crystal & space group & system & theory & result \\
\hline
Pt3TiTeSe7 & Cm & +0.8% biaxial strain in the (001) plane & r2SCAN+D3(BJ) & mean atomic volume 22.8 Å³/atom \\
Y4CGe2 & I4/mmm & - & HSE06 & calculated band gap 0.00 eV \\